Relaxed structures from a DFT study of Al on Zr's site next to N on O's site in HfZrO4 (Pc); polar orthorhombic phase, Hf and Zr in alternate (001) planes, at a 3-fold site of O

They can include metastable forms, forms that only their symmetry keeps from distorting, and reference structures, such as a clean host or a free molecule. Many lattices were held, and may come from another functional. Learned potentials proposed many of the starting structures, and made any amorphous part.

A supercell with the defect (1 Al, 16 Hf, 1 N, 63 O and 15 Zr atoms, charge +3, net moment 1 μB), relaxed in r2SCAN:
96
Lattice="10.5309 0 -0.0159 -0.0154 5.0511 10.1562 5.2654 -10.1022 -0.008" pbc="T T T"
Hf 8.059 -6.189 0.018
Hf 10.715 -3.878 -0.016
Hf 8.049 -1.166 -0.011
O 4.034 -4.779 1.237
O 4.016 0.237 1.222
O 11.903 -5.334 1.254
O 6.632 -4.913 1.285
O 9.349 -4.858 1.28
O 1.43 -0.201 1.268
O 6.661 -0.171 1.256
O 9.327 0.198 1.261
O 5.951 -7.862 1.75
O 13.827 -7.163 1.784
O 11.286 -2.886 1.791
O 8.504 -2.168 1.805
O 11.102 -8.117 1.942
O 8.519 -7.139 1.857
O 3.467 -2.224 2.06
Zr 10.359 -6.293 2.547
Zr 5.095 -6.192 2.526
Zr 10.355 -1.197 2.514
Al 5.257 -0.196 2.477
Zr 2.427 1.213 2.529
Zr 12.893 -4.022 2.58
Zr 7.899 -3.898 2.642
Zr 7.822 1.218 2.559
N 4.61 -2.029 2.736
O 6.534 -5.285 3.813
O 11.757 -5.261 3.827
O 3.875 -4.875 3.824
O 9.166 -4.905 3.843
O 1.208 -0.185 3.797
O 6.479 -0.121 3.792
O 9.127 0.164 3.814
O 3.928 0.253 3.754
O 4.452 -2.302 4.057
O 15.078 -7.254 4.301
O 7.089 -2.85 4.287
O 9.738 -2.253 4.289
O 12.471 -7.905 4.391
O 9.828 -7.225 4.413
O 12.401 -2.847 4.351
O 1.92 2.145 4.399
Hf 8.034 -1.177 5.042
Hf 2.746 -1.109 5.034
Hf 8.086 -6.276 5.105
Hf 13.358 -6.242 5.099
Hf 5.484 -3.988 5.087
Hf 10.708 -3.864 5.112
Hf 5.457 1.2 5.122
Hf 10.68 1.172 5.07
O 6.684 -5.246 6.33
O 11.967 -5.236 6.338
O 9.318 -4.87 6.344
O 14.607 -4.894 6.337
O 6.677 -0.196 6.327
O 11.931 -0.209 6.308
O 4.025 0.168 6.291
O 9.298 0.184 6.331
O 3.369 -2.22 6.716
O 5.969 -2.881 6.806
O 8.591 -2.175 6.838
O 11.216 -2.883 6.916
O 0.671 2.152 6.904
O 3.316 2.891 6.938
O 8.585 2.874 6.904
O 5.931 2.134 6.963
Zr 15.631 -6.253 7.637
Zr 10.385 -6.225 7.617
Zr 13.028 -3.863 7.589
Zr 7.744 -3.847 7.595
Zr 5.095 -1.213 7.551
Zr 10.344 -1.173 7.611
Zr 2.44 1.194 7.604
Zr 7.745 1.174 7.618
O 3.862 0.18 8.835
O 6.512 -5.235 8.89
O 11.76 -5.226 8.873
O 14.385 -4.858 8.883
O 9.133 -4.845 8.868
O 6.484 -0.238 8.874
O 11.755 -0.172 8.874
O 9.104 0.2 8.908
O 7.163 -2.842 9.428
O 12.409 -2.837 9.435
O 4.496 -2.204 9.373
O 9.763 -2.155 9.468
O 1.925 2.2 9.482
O 7.109 2.195 9.477
O 4.53 2.888 9.525
O 9.785 2.862 9.463
Hf 5.368 1.106 9.982
Hf 5.426 -3.867 10.127
Hf 10.689 -3.86 10.069
Hf 13.321 -1.163 10.108
Hf 2.802 3.945 10.111

A supercell with the defect (1 Al, 16 Hf, 1 N, 63 O and 15 Zr atoms, charge +3, net moment 1 μB), relaxed in HSE06:
96
Lattice="10.5309 0 -0.0159 -0.0154 5.0511 10.1562 5.2654 -10.1022 -0.008" pbc="T T T"
Hf 8.061 -6.196 0.022
Hf 10.714 -3.873 -0.005
Hf 8.051 -1.173 -0.004
O 4.046 -4.804 1.242
O 4.023 0.231 1.224
O 11.916 -5.324 1.266
O 6.644 -4.9 1.286
O 9.36 -4.87 1.288
O 1.442 -0.187 1.273
O 6.672 -0.164 1.265
O 9.338 0.183 1.267
O 5.965 -7.846 1.736
O 8.536 -7.155 1.842
O 13.842 -7.187 1.767
O 11.298 -2.873 1.781
O 8.516 -2.188 1.792
O 11.118 -8.097 1.921
O 3.496 -2.254 2.053
Zr 5.091 -6.2 2.536
Zr 10.355 -1.202 2.524
Al 5.254 -0.204 2.483
Zr 2.429 1.218 2.537
Zr 10.36 -6.294 2.556
Zr 12.889 -4.02 2.597
Zr 7.818 1.217 2.566
Zr 7.905 -3.903 2.651
N 4.598 -2.023 2.746
O 6.522 -5.276 3.812
O 11.742 -5.246 3.831
O 3.861 -4.893 3.827
O 9.154 -4.917 3.848
O 1.199 -0.176 3.802
O 6.47 -0.102 3.797
O 9.114 0.151 3.817
O 3.914 0.25 3.758
O 4.442 -2.314 4.046
O 15.069 -7.268 4.288
O 7.087 -2.844 4.272
O 12.393 -2.836 4.339
O 9.731 -2.266 4.273
O 12.462 -7.889 4.369
O 9.819 -7.235 4.397
O 1.91 2.158 4.382
Hf 2.743 -1.108 5.047
Hf 8.089 -6.282 5.114
Hf 13.358 -6.248 5.11
Hf 5.489 -3.985 5.093
Hf 10.708 -3.858 5.124
Hf 8.036 -1.184 5.052
Hf 5.458 1.207 5.129
Hf 10.681 1.177 5.078
O 6.698 -5.229 6.333
O 11.982 -5.221 6.346
O 14.622 -4.903 6.342
O 6.69 -0.182 6.332
O 11.945 -0.192 6.317
O 4.038 0.157 6.297
O 9.311 0.175 6.339
O 9.334 -4.881 6.353
O 3.378 -2.23 6.71
O 5.983 -2.864 6.792
O 8.607 -2.188 6.825
O 11.229 -2.864 6.905
O 0.688 2.173 6.89
O 5.95 2.156 6.945
O 3.332 2.876 6.925
O 8.601 2.858 6.892
Zr 15.629 -6.253 7.643
Zr 10.386 -6.226 7.63
Zr 13.028 -3.857 7.598
Zr 7.743 -3.838 7.601
Zr 5.091 -1.216 7.553
Zr 10.346 -1.172 7.62
Zr 2.439 1.203 7.618
Zr 7.744 1.176 7.626
O 3.853 0.173 8.84
O 6.503 -5.225 8.891
O 11.749 -5.215 8.878
O 9.121 -4.852 8.869
O 14.375 -4.87 8.885
O 6.469 -0.228 8.872
O 11.743 -0.159 8.88
O 9.091 0.189 8.911
O 7.154 -2.832 9.409
O 12.401 -2.827 9.419
O 4.486 -2.216 9.353
O 9.754 -2.165 9.449
O 9.776 2.849 9.445
O 1.916 2.213 9.466
O 7.097 2.204 9.464
O 4.519 2.877 9.508
Hf 5.364 1.1 9.984
Hf 5.424 -3.862 10.135
Hf 10.689 -3.853 10.077
Hf 13.321 -1.169 10.117
Hf 2.798 3.95 10.11

A supercell with the defect (1 Al, 16 Hf, 1 N, 63 O and 15 Zr atoms, charge +3, net moment 1 μB), relaxed in PBEsol:
96
Lattice="10.5309 0 -0.0159 -0.0154 5.0511 10.1562 5.2654 -10.1022 -0.008" pbc="T T T"
Hf 8.059 -6.191 0.019
O 4.032 -4.786 1.242
O 4.005 0.241 1.221
O 11.9 -5.339 1.261
O 6.631 -4.912 1.29
O 9.35 -4.86 1.287
O 1.427 -0.201 1.274
O 6.674 -0.163 1.258
O 9.33 0.196 1.267
O 5.957 -7.855 1.745
O 13.831 -7.168 1.779
O 11.291 -2.884 1.788
O 8.511 -2.174 1.802
O 11.1 -8.122 1.945
O 8.524 -7.143 1.856
O 3.475 -2.24 2.047
Zr 10.356 -6.293 2.546
Zr 5.092 -6.189 2.523
Zr 10.351 -1.197 2.514
Al 5.256 -0.192 2.481
Zr 2.421 1.211 2.528
Zr 12.886 -4.026 2.58
Zr 7.899 -3.902 2.642
Zr 7.823 1.218 2.559
N 4.609 -2.028 2.734
O 6.534 -5.287 3.814
O 11.753 -5.262 3.833
O 3.873 -4.873 3.826
O 9.166 -4.906 3.846
O 1.203 -0.184 3.8
O 6.485 -0.121 3.805
O 9.126 0.165 3.818
O 3.918 0.256 3.766
O 4.45 -2.304 4.05
O 15.079 -7.25 4.294
O 7.093 -2.854 4.283
O 12.401 -2.846 4.344
O 9.738 -2.25 4.285
O 12.472 -7.904 4.384
O 9.829 -7.223 4.408
O 1.918 2.145 4.392
Hf 8.036 -1.176 5.044
Hf 2.745 -1.107 5.038
Hf 8.087 -6.277 5.103
Hf 13.36 -6.241 5.098
Hf 5.487 -3.988 5.085
Hf 10.71 -3.861 5.111
Hf 5.459 1.204 5.125
Hf 10.68 1.175 5.069
O 6.683 -5.245 6.337
O 11.968 -5.233 6.346
O 9.318 -4.869 6.35
O 14.608 -4.892 6.344
O 6.679 -0.193 6.338
O 11.931 -0.205 6.316
O 4.026 0.167 6.301
O 9.298 0.185 6.339
O 3.373 -2.223 6.713
O 5.975 -2.876 6.801
O 8.597 -2.178 6.837
O 11.222 -2.877 6.913
O 0.676 2.159 6.899
O 3.322 2.886 6.933
O 8.592 2.87 6.899
O 5.939 2.141 6.959
Zr 5.094 -1.212 7.549
Zr 15.628 -6.251 7.635
Zr 10.382 -6.223 7.616
Zr 13.025 -3.863 7.589
Zr 7.742 -3.848 7.593
Zr 10.34 -1.171 7.611
Zr 2.437 1.195 7.605
Zr 7.743 1.174 7.62
O 3.86 0.18 8.837
O 6.512 -5.236 8.892
O 11.759 -5.228 8.876
O 14.385 -4.857 8.886
O 9.133 -4.844 8.867
O 6.482 -0.24 8.876
O 11.753 -0.173 8.877
O 9.102 0.199 8.912
O 7.165 -2.845 9.42
O 12.41 -2.838 9.427
O 4.497 -2.203 9.366
O 9.763 -2.153 9.461
O 1.925 2.197 9.475
O 7.11 2.192 9.472
O 4.529 2.889 9.512
O 9.786 2.862 9.454
Hf 5.367 1.104 9.98
Hf 5.428 -3.867 10.125
Hf 10.69 -3.859 10.067
Hf 13.323 -1.163 10.105
Hf 10.7 1.172 10.139
Hf 2.801 3.947 10.108
Hf 8.038 3.884 10.142

A supercell with the defect (1 Al, 16 Hf, 1 N, 63 O and 15 Zr atoms, charge +3, net moment 1 μB), relaxed in RPBE:
96
Lattice="10.5309 0 -0.0159 -0.0154 5.0511 10.1562 5.2654 -10.1022 -0.008" pbc="T T T"
Hf 8.057 -6.186 0.016
O 11.887 -5.347 1.25
O 4.02 -4.767 1.236
O 6.654 -0.18 1.247
O 3.997 0.25 1.219
O 6.613 -4.918 1.292
O 9.336 -4.843 1.277
O 1.418 -0.216 1.267
O 9.315 0.209 1.257
O 5.942 -7.872 1.768
O 13.814 -7.151 1.808
O 11.28 -2.893 1.806
O 8.487 -2.154 1.826
O 8.503 -7.124 1.882
O 11.09 -8.128 1.963
O 3.472 -2.224 2.052
Zr 10.353 -6.288 2.538
Zr 5.094 -6.187 2.515
Zr 10.35 -1.195 2.501
Al 5.254 -0.196 2.472
Zr 2.424 1.209 2.521
Zr 7.818 1.214 2.547
Zr 12.891 -4.028 2.565
Zr 7.888 -3.896 2.63
N 4.637 -2.051 2.716
O 6.541 -5.299 3.806
O 11.766 -5.28 3.818
O 3.882 -4.86 3.815
O 9.173 -4.887 3.832
O 1.213 -0.198 3.786
O 6.489 -0.145 3.791
O 9.136 0.182 3.804
O 3.931 0.26 3.753
O 4.479 -2.29 4.054
O 15.101 -7.229 4.32
O 7.104 -2.866 4.298
O 9.759 -2.227 4.305
O 9.848 -7.202 4.429
O 12.422 -2.868 4.359
O 1.94 2.121 4.416
O 7.226 2.17 4.416
Hf 8.036 -1.173 5.034
Hf 2.746 -1.112 5.025
Hf 8.084 -6.274 5.095
Hf 13.358 -6.242 5.089
Hf 5.482 -3.992 5.08
Hf 10.708 -3.862 5.102
Hf 5.457 1.2 5.117
Hf 10.678 1.171 5.063
O 6.667 -5.263 6.331
O 11.95 -5.248 6.334
O 9.3 -4.855 6.338
O 14.591 -4.883 6.335
O 6.662 -0.209 6.33
O 11.916 -0.225 6.305
O 4.01 0.177 6.291
O 9.283 0.195 6.328
O 3.363 -2.213 6.731
O 5.958 -2.889 6.821
O 11.206 -2.892 6.935
O 8.581 -2.164 6.857
O 11.188 2.137 6.91
O 8.57 2.886 6.927
O 5.915 2.121 6.986
O 3.303 2.903 6.957
Zr 5.092 -1.208 7.549
Zr 15.626 -6.25 7.628
Zr 10.38 -6.219 7.605
Zr 13.024 -3.867 7.578
Zr 7.739 -3.849 7.586
Zr 10.34 -1.169 7.604
Zr 2.439 1.188 7.59
Zr 7.74 1.17 7.613
O 3.866 0.192 8.825
O 6.519 -5.249 8.88
O 11.769 -5.241 8.862
O 9.142 -4.83 8.856
O 14.394 -4.842 8.874
O 6.491 -0.25 8.874
O 11.764 -0.188 8.864
O 9.112 0.213 8.9
O 7.182 -2.86 9.442
O 12.43 -2.857 9.446
O 4.515 -2.183 9.392
O 9.781 -2.132 9.487
O 1.949 2.174 9.498
O 7.131 2.174 9.494
O 4.555 2.914 9.535
O 9.806 2.884 9.48
Hf 5.366 1.116 9.979
Hf 5.429 -3.87 10.119
Hf 10.69 -3.86 10.059
Hf 13.322 -1.161 10.101
Hf 10.702 1.172 10.129
Hf 2.803 3.942 10.101
Hf 8.033 3.886 10.134
